Calculated properties

With DFT (PBE), we obtain for Pd₅Pt₃Si₈ in Cm, no. 8 a density of 9.176 g/cm³, a mean distance to the nearest neighbour of 2.449 Å, a lattice constant a of 12.16 Å, a lattice constant b of 7.092 Å, a lattice constant c of 5.632 Å and a β of the conventional cell of 90.05 °.
Calculations on MgSnO3 in Pm-3m with DFT (PBEsol) yield a density of 4.997 g/cm³, a mean distance to the nearest neighbour of 2.160 Å, a lattice constant a of 3.989 Å and a mean distance from the Mg site to its 12 nearest neighbours of 2.821 Å.
Calculations on Zr₂HfS₆ in Immm, no. 71 with DFT (PBE) yield a density of 5.023 g/cm³, a mean distance to the nearest neighbour of 2.694 Å, a lattice constant a of 4.424 Å, a lattice constant b of 6.247 Å, a lattice constant c of 13.24 Å and a mean distance from the S site to its 4 nearest neighbours of 2.705 Å.
With DFT (PBEsol), we obtain for AuAl2 in P-3m1 a density of 8.324 g/cm³, a mean distance to the nearest neighbour of 2.667 Å, a lattice constant a of 3.069 Å, a lattice constant c of 6.136 Å and a mean distance from the Al site to its 12 nearest neighbours of 2.898 Å. When AuAl2 (C1, Fm-3m) is measured, the density is 7.5 g/cm³.
Calculations on TaNb2WCo8 in R3m (spins alternating (11-20) planes) with DFT (PBE) yield a density of 11.32 g/cm³ and a mean distance to the nearest neighbour of 2.483 Å.
With DFT (PBEsol), we obtain for W₂Ti₂CN in I4̄m2, no. 119 a density of 10.97 g/cm³, a mean distance to the nearest neighbour of 2.031 Å, a lattice constant a of 4.205 Å, a lattice constant c of 8.381 Å and a mean distance from the W site to its 3 nearest neighbours of 2.070 Å.
With DFT (PBEsol), we obtain for Mo in Fm3̄m, no. 225 a density of 10.27 g/cm³, a mean distance to the nearest neighbour of 2.800 Å, a lattice constant a of 3.960 Å and a mean distance from the Mo site to its 12 nearest neighbours of 2.800 Å. In the lab, Mo (bcc, Im-3m) shows a density of 10.28 g/cm³ (293 K).
Calculations on HfZn₂GeO₆ in R3, no. 146 with DFT (PBEsol) yield a density of 7.573 g/cm³, a mean distance to the nearest neighbour of 1.936 Å and a lattice constant a of 5.138 Å.
With DFT (PBE), we obtain for AlIn3N4 in Pm-3m a density of 7.343 g/cm³, a mean distance to the nearest neighbour of 2.295 Å, a lattice constant a of 4.589 Å and a mean distance from the Al site to its 6 nearest neighbours of 2.295 Å.
Calculations on Ru3ZrN4 in C2/m with DFT (r2SCAN) yield a density of 9.111 g/cm³, a mean distance to the nearest neighbour of 2.118 Å, a lattice constant a of 9.546 Å, a lattice constant b of 3.193 Å, a lattice constant c of 5.419 Å and a β of the conventional cell of 96.23 °.
Calculations on RuNi in R3̄m, no. 166 with DFT (PBEsol) yield a density of 11.02 g/cm³, a mean distance to the nearest neighbour of 2.556 Å, a lattice constant a of 2.589 Å, a lattice constant c of 12.44 Å and a mean distance from the Ru site to its 12 nearest neighbours of 2.572 Å.
With DFT (r2SCAN), we obtain for w-InN a density of 6.860 g/cm³, a mean distance to the nearest neighbour of 2.161 Å, a lattice constant a of 3.548 Å, a lattice constant c of 5.722 Å and a mean distance from the In site to its 4 nearest neighbours of 2.164 Å. In the lab, it shows a density of 6810 kg/m³, or 6.81 g/cm³ (wurtzite, 300 K) and a = 3.548 Å (wurtzite, 298 K).
With DFT (PBE), we obtain for AgCoC₂ in Amm2, no. 38 a density of 7.274 g/cm³, a mean distance to the nearest neighbour of 1.754 Å, a lattice constant a of 2.553 Å, a lattice constant b of 4.560 Å, a lattice constant c of 7.485 Å and a mean distance from the Ag site to its first shell of neighbours of 2.204 Å.
With DFT (PBEsol), we obtain for Pd₅Ge₂ in R3̄m, no. 166 a density of 10.70 g/cm³, a mean distance to the nearest neighbour of 2.505 Å, a lattice constant a of 4.212 Å, a lattice constant c of 20.53 Å and a mean distance from the Pd site to its first shell of neighbours of 2.820 Å.
With DFT (PBEsol), we obtain for AlGaIn₂Sb₄ in Cm, no. 8 a density of 5.344 g/cm³, a mean distance to the nearest neighbour of 2.696 Å, a lattice constant a of 29.27 Å, a lattice constant b of 4.476 Å, a lattice constant c of 7.745 Å and a β of the conventional cell of 95.04 °.
Calculations on TiO₂ in P6₂22, no. 180 with DFT (PBE) yield a density of 2.191 g/cm³, a mean distance to the nearest neighbour of 1.822 Å, a lattice constant a of 5.756 Å, a lattice constant c of 6.327 Å and a shortest distance from Ti to another atom of 1.822 Å. Experiment gives TiO2 (phase not stated) a density of 4.28 g/cm³ (300 K).
With DFT (PBE), we obtain for Mn₂ZnS₄ in Fd3̄m, no. 227 a density of 4.279 g/cm³, a mean distance to the nearest neighbour of 2.330 Å, a lattice constant a of 9.804 Å and a mean distance from the S site to its 4 nearest neighbours of 2.336 Å.
Calculations on NbSSe in R3m, no. 160 with PBE+D3(BJ) yield a density of 5.696 g/cm³, a mean distance to the nearest neighbour of 2.507 Å, a lattice constant a of 3.359 Å, a lattice constant c of 18.25 Å and a mean distance from the Nb site to its 6 nearest neighbours of 2.531 Å.
Calculations on W₃HfC₂N₂ in Pmm2, no. 25 with DFT (PBEsol) yield a density of 15.31 g/cm³, a mean distance to the nearest neighbour of 2.136 Å, a lattice constant a of 3.090 Å, a lattice constant b of 4.313 Å, a lattice constant c of 6.365 Å and a mean distance from the W site to its 6 nearest neighbours of 2.201 Å.
Calculations on SnNbBa₂O₆ in P4/mmm, no. 123 with DFT (PBE) yield a density of 6.457 g/cm³, a mean distance to the nearest neighbour of 2.235 Å, a lattice constant a of 4.202 Å, a lattice constant c of 8.481 Å and a mean distance from the Ba site to its 12 nearest neighbours of 2.982 Å.
Calculations on Cd₂SSe in R3̄m, no. 166 with DFT (PBE) yield a density of 6.261 g/cm³, a mean distance to the nearest neighbour of 2.796 Å, a lattice constant a of 3.975 Å, a lattice constant c of 19.53 Å and a mean distance from the Cd site to its 6 nearest neighbours of 2.814 Å.
Calculations on MnPd₆O₈ in Fm3̄m, no. 225 with DFT (PBE) yield a density of 7.588 g/cm³, a mean distance to the nearest neighbour of 2.098 Å, a lattice constant a of 8.959 Å and a mean distance from the Pd site to its 6 nearest neighbours of 2.253 Å.
Calculations on GeSiSb₂O in Cc, no. 9 with DFT (PBEsol) yield a density of 5.041 g/cm³, a mean distance to the nearest neighbour of 2.082 Å, a lattice constant a of 11.30 Å, a lattice constant b of 6.519 Å, a lattice constant c of 6.441 Å and a β of the conventional cell of 90.77 °.
Calculations on GaIn₆N₂As₅ in R3m, no. 160 with DFT (PBEsol) yield a density of 5.862 g/cm³, a mean distance to the nearest neighbour of 2.398 Å, a lattice constant a of 4.026 Å, a lattice constant c of 70.31 Å and a mean distance from the N site to its 4 nearest neighbours of 2.325 Å.
Calculations on GaAlMn₆C₂ in P4/mmm, no. 123 with DFT (PBE) yield a density of 6.785 g/cm³, a mean distance to the nearest neighbour of 2.057 Å, a lattice constant a of 3.802 Å, a lattice constant c of 7.624 Å and a mean distance from the Al site to its 12 nearest neighbours of 2.685 Å.
With DFT (PBE), we obtain for PNbO4 in Cmcm a density of 4.575 g/cm³, a mean distance to the nearest neighbour of 1.639 Å, a lattice constant a of 5.857 Å, a lattice constant b of 8.315 Å, a lattice constant c of 5.602 Å and a mean distance from the Nb site to its 6 nearest neighbours of 2.152 Å.
Calculations on La2BiF2Cl in P4mm with DFT (PBE) yield a density of 6.675 g/cm³, a mean distance to the nearest neighbour of 2.767 Å, a lattice constant a of 4.415 Å, a lattice constant c of 7.152 Å and a mean distance from the Bi site to its 5 nearest neighbours of 3.257 Å.
Calculations on CdZnTe₂ in P4̄m2, no. 115 with DFT (PBEsol) yield a density of 5.805 g/cm³, a mean distance to the nearest neighbour of 2.685 Å, a lattice constant a of 4.429 Å, a lattice constant c of 6.316 Å and a mean distance from the Zn site to its 4 nearest neighbours of 2.648 Å.
Calculations on Co₄CdZnO₈ in F4̄3m, no. 216 with DFT (PBE) yield a density of 6.269 g/cm³, a mean distance to the nearest neighbour of 1.948 Å, a lattice constant a of 8.310 Å and a mean distance from the Zn site to its 4 nearest neighbours of 2.020 Å.
With DFT (PBE), we obtain for ScBiN₂ in C2/m, no. 12 a density of 8.145 g/cm³, a mean distance to the nearest neighbour of 2.279 Å, a lattice constant a of 11.30 Å, a lattice constant b of 3.403 Å, a lattice constant c of 6.098 Å and a β of the conventional cell of 101.3 °.
Calculations on In₄As₃P in P4̄3m, no. 215 (+1.5% uniaxial strain along [001]) with DFT (PBE) yield a density of 5.163 g/cm³, a mean distance to the nearest neighbour of 2.630 Å, a shortest distance from In to its first shell of neighbours of 2.607 Å, a longest distance from In to its first shell of neighbours of 2.669 Å and a mean transverse strain of -0.523 %.
Calculations on Li2H2NCl in Pm with DFT (PBE) yield a density of 1.710 g/cm³, a mean distance to the nearest neighbour of 1.619 Å, a lattice constant a of 3.442 Å, a lattice constant b of 2.896 Å, a lattice constant c of 6.367 Å and a β of the conventional cell of 90.75 °.